Calculated properties

low-density a-InGaZnO4 (ρ = 5.24 g/cm³), O atom (bonded to 1 In and 2 Ga; 2.43 Å from the defect) at an O vacancy holding one H (charge -1; as H on metal; the missing O was bonded to 2 In, 1 Ga and 1 Zn; nearest metals Zn at 1.8 Å, Ga at 1.9 Å, In at 2.0 Å, In at 2.6 Å and In at 3.8 Å); r2SCAN (remark: such values missed their lab check; a learned potential made the glass; it may ionize in a larger cell; metals trap two of the electrons, and in HSE06 such forms are almost never as stable as charge +1); C_Q(¹⁷O): 4.38 MHz; quadrupolar asymmetry parameter ηQ: 0.37